crystal & space group & system & functional & result \\
\hline
Br9CeCs3Cu2 & P-3m1 & - & r2SCAN+rVV10 & magnetic moment 0.10 Bohr magnetons per atom \\
Sc$_{4}$Ru$_{2}$CuIn & R$\bar{3}$m & - & DFT (r2SCAN) & interband part of Im ε(ω) at a photon energy of 3 eV 12; interband part of Im ε(ω) at a photon energy of 5 eV 8.7 \\
Gd$_{3}$MnB$_{7}$ & Cmcm & 155Gd Mössbauer resonance & DFT (r2SCAN) & average isomer shift relative to the SmPd$_{3}$ source 0.38 mm/s \\
NaGaCr$_{4}$S$_{8}$ & F$\bar{4}$3m & - & DFT (r2SCAN) & principal EFG component V$_{zz}$ at the Na site 0.036 ×10²¹ V/m²; Na quadrupolar asymmetry parameter η$_{Q}$ 0.00; abs(C$_{Q}$) for Na 0.090 MHz; highest zero-field quadrupole resonance frequency of the Na nuclei 0.045 MHz; principal EFG component V$_{zz}$ at the Ga site 0.188 ×10²¹ V/m²; Ga quadrupolar asymmetry parameter η$_{Q}$ 0.00 \\
MnSc$_{3}$Se$_{6}$ & R$\bar{3}$ & - & DFT (r2SCAN) & principal EFG component V$_{zz}$ at the Sc site 1.98 ×10²¹ V/m²; Sc quadrupolar asymmetry parameter η$_{Q}$ 0.71; abs(C$_{Q}$) for Sc 10.5 MHz; highest zero-field quadrupole resonance frequency of the Sc nuclei 2.13 MHz \\
La$_{2}$PdAu & Amm2 & - & DFT (r2SCAN) & theoretical band gap E$_{g}$ 0.00 eV \\
Rb$_{2}$Cu$_{2}$PuSe$_{4}$ & C2/m & - & r2SCAN+rVV10 & effective mass of electrons 5.40 mₑ \\
La$_{2}$Np$_{2}$O$_{7}$ & Fd$\bar{3}$m & - & DFT (r2SCAN) & volume per atom 15.9 Å^3/atom \\